First-principles data

According to HSE06, Ta incorporated on the Sc sublattice in Ir2HfSc (space group P4/mmm, tetragonal) (1/8 substitution) (remark: doubtful) has a DOS within ~0.4 eV of EF of 0.413 states/eV per atom.

According to HSE06, AgTeSe4 (space group P2/c, monoclinic) (remark: doubtful: it includes the strain energy of another functional's geometry) has an E_form of 0.12 eV per atom.